Computed values

crystal & symmetry & method & shear modulus of elasticity [GPa] & Young's modulus E [GPa] & lab value \\
\hline
LiNi$_2$AlO$_6$ & No. 12 & r²SCAN & 49 & 123 & - \\
rock-salt RbCl & Fm-3m & r²SCAN+rVV10 & 9 & 23 & shear modulus 7.5 GPa (cubic, 293 K, polycrystalline average calculated from single-crystal elastic data), Young's modulus 19 GPa (polycrystal, 298 K) \\